{"compound": "Cs3K2RbS6", "space_group": "Imm2, No. 44", "method": "MACE-MPA-0 (machine-learned potential)", "remark": "doubtful: it relaxed to a cell whose proportions differ from the given one's by over 8%", "S-wave velocity of the polycrystalline material [km/s]": 1.425, "Debye temperature ΘD from the average sound velocity [K]": 139.3}
{"compound": "RhPd4Ni4", "space_group": "I4/mmm, No. 139", "method": "DFT-PBEsol", "S-wave velocity of the polycrystalline material [km/s]": 2.786, "Debye temperature ΘD from the average sound velocity [K]": 397.4}
{"compound": "SrCa3Au2P2", "space_group": "Cm, No. 8", "method": "PET-OMat-S (machine-learned potential)", "S-wave velocity of the polycrystalline material [km/s]": 1.859, "Debye temperature ΘD from the average sound velocity [K]": 201.9}
{"compound": "Ag3AuSn4Sb4", "space_group": "P-43m, No. 215", "method": "DFT-PBEsol", "S-wave velocity of the polycrystalline material [km/s]": 0.778, "Debye temperature ΘD from the average sound velocity [K]": 89.85}
{"compound": "Al6N4AsP", "space_group": "Cm", "method": "MACE-MPA-0 (machine-learned potential)", "S-wave velocity of the polycrystalline material [km/s]": 4.225, "Debye temperature ΘD from the average sound velocity [K]": 590.8}
{"compound": "Ti6NiAg3Al2", "space_group": "I4mm", "method": "EAM (force field)", "S-wave velocity of the polycrystalline material [km/s]": 2.230, "Debye temperature ΘD from the average sound velocity [K]": 290.1}
{"compound": "YFeB", "space_group": "P4/nmm, No. 129", "method": "DFT-PBEsol", "S-wave velocity of the polycrystalline material [km/s]": 2.918, "Debye temperature ΘD from the average sound velocity [K]": 385.7}
{"compound": "Ti5Mn4Cu", "space_group": "P4/mmm", "method": "DFT-PBEsol", "S-wave velocity of the polycrystalline material [km/s]": 2.725, "Debye temperature ΘD from the average sound velocity [K]": 389.0}
{"compound": "PtZn7Ag", "space_group": "Fmm2", "method": "PET-OMat-S (machine-learned potential)", "S-wave velocity of the polycrystalline material [km/s]": 1.475, "Debye temperature ΘD from the average sound velocity [K]": 201.0}
{"compound": "Mn3ReAl2", "space_group": "Amm2, No. 38", "method": "MACE-MPA-0 (machine-learned potential)", "S-wave velocity of the polycrystalline material [km/s]": 3.229, "Debye temperature ΘD from the average sound velocity [K]": 459.9}
{"compound": "Sc6Ru3Ir2", "space_group": "Immm, No. 71", "method": "DFT (r2SCAN)", "S-wave velocity of the polycrystalline material [km/s]": 2.441, "Debye temperature ΘD from the average sound velocity [K]": 313.0}
{"compound": "Co5Pd", "space_group": "P4/mmm, No. 123", "method": "DFT-PBEsol", "S-wave velocity of the polycrystalline material [km/s]": 3.205, "Debye temperature ΘD from the average sound velocity [K]": 477.3}
{"compound": "potassium tin tribromide", "space_group": "Cmcm, No. 63", "method": "DFT-PBEsol", "S-wave velocity of the polycrystalline material [km/s]": 1.345, "Debye temperature ΘD from the average sound velocity [K]": 140.2}
{"compound": "Zr2Ti3C4N", "space_group": "Immm", "method": "PET-OMat-S (machine-learned potential)", "S-wave velocity of the polycrystalline material [km/s]": 5.259, "Debye temperature ΘD from the average sound velocity [K]": 773.4}
{"compound": "InGa4P2As3", "space_group": "I-4m2, No. 119", "method": "DFT-PBEsol", "S-wave velocity of the polycrystalline material [km/s]": 2.908, "Debye temperature ΘD from the average sound velocity [K]": 339.8}
{"compound": "Y3NpH8", "space_group": "Pm-3m, No. 221", "method": "MACE-MPA-0 (machine-learned potential)", "remark": "not the ground state", "S-wave velocity of the polycrystalline material [km/s]": 2.968, "Debye temperature ΘD from the average sound velocity [K]": 428.4}
{"compound": "LaInZnTeSe2", "space_group": "Pm", "method": "MACE-MPA-0 (machine-learned potential)", "S-wave velocity of the polycrystalline material [km/s]": 1.527, "Debye temperature ΘD from the average sound velocity [K]": 157.0}
{"compound": "MnFeCo4Pd2Ni8", "space_group": "Fmmm", "method": "MACE-MPA-0 (machine-learned potential)", "S-wave velocity of the polycrystalline material [km/s]": 3.226, "Debye temperature ΘD from the average sound velocity [K]": 470.9}
{"compound": "FeCo4Al5", "space_group": "P4/mmm, No. 123", "method": "DFT-PBEsol", "S-wave velocity of the polycrystalline material [km/s]": 4.486, "Debye temperature ΘD from the average sound velocity [K]": 659.8}
{"compound": "Y6Rh4Zn3Au3", "space_group": "Amm2, No. 38", "method": "PET-OMAD-S (machine-learned potential)", "S-wave velocity of the polycrystalline material [km/s]": 1.960, "Debye temperature ΘD from the average sound velocity [K]": 241.9}
{"compound": "Cs2AsPS6", "space_group": "Imm2", "method": "PET-MAD-S 1.6 (machine-learned potential)", "S-wave velocity of the polycrystalline material [km/s]": 1.277, "Debye temperature ΘD from the average sound velocity [K]": 134.0}
{"compound": "Fe3CoPtNi5", "space_group": "Pm", "method": "MACE-MPA-0 (machine-learned potential)", "S-wave velocity of the polycrystalline material [km/s]": 3.008, "Debye temperature ΘD from the average sound velocity [K]": 439.0}
{"compound": "HfTi3Zr4O4", "space_group": "P3m1, No. 156", "method": "DFT-PBEsol", "S-wave velocity of the polycrystalline material [km/s]": 3.564, "Debye temperature ΘD from the average sound velocity [K]": 487.7}
{"compound": "Y6Ga2Se9S3", "space_group": "P1", "method": "MACE-MPA-0 (machine-learned potential)", "S-wave velocity of the polycrystalline material [km/s]": 2.222, "Debye temperature ΘD from the average sound velocity [K]": 250.5}
{"compound": "HfTi2O", "space_group": "Cmmm", "method": "DFT-PBEsol", "S-wave velocity of the polycrystalline material [km/s]": 3.433, "Debye temperature ΘD from the average sound velocity [K]": 468.6}
{"compound": "La4Fe4Si5Ge3", "space_group": "Cm, No. 8", "method": "SevenNet-0 (machine-learned potential)", "S-wave velocity of the polycrystalline material [km/s]": 2.209, "Debye temperature ΘD from the average sound velocity [K]": 279.6}
{"compound": "Ca2LaInSe2S2", "space_group": "P2/m, No. 10", "method": "MACE-MPA-0+D3(BJ) (machine-learned potential)", "S-wave velocity of the polycrystalline material [km/s]": 2.268, "Debye temperature ΘD from the average sound velocity [K]": 253.1}
{"compound": "W2Pd3Pt3", "space_group": "C222", "method": "MACE-MPA-0 (machine-learned potential)", "S-wave velocity of the polycrystalline material [km/s]": 2.491, "Debye temperature ΘD from the average sound velocity [K]": 334.3}
{"compound": "Co2Pt2Ni4SiGe3", "space_group": "I4mm, No. 107", "method": "PET-OMat-S (machine-learned potential)", "S-wave velocity of the polycrystalline material [km/s]": 2.202, "Debye temperature ΘD from the average sound velocity [K]": 315.1}
{"compound": "Y2LuAu5", "space_group": "Amm2, No. 38", "method": "DFT-PBEsol", "S-wave velocity of the polycrystalline material [km/s]": 1.640, "Debye temperature ΘD from the average sound velocity [K]": 198.3}
{"compound": "VMoSiGe3", "space_group": "Cm, No. 8", "method": "DFT (r2SCAN)", "S-wave velocity of the polycrystalline material [km/s]": 4.283, "Debye temperature ΘD from the average sound velocity [K]": 578.3}
{"compound": "Cu2HgSiTe3S", "space_group": "Cm, No. 8", "method": "PET-OMAD-S (machine-learned potential)", "S-wave velocity of the polycrystalline material [km/s]": 1.863, "Debye temperature ΘD from the average sound velocity [K]": 212.5}